| Compound | Symmetry | System | Functional | N(E) within ~0.2 eV of EF [states/eV per atom] |
|---|---|---|---|---|
| Zr2TiNbN4 | P-6m2 | (11-20) surface, 7.6 Å film | DFT-HSE06 | 0.295 |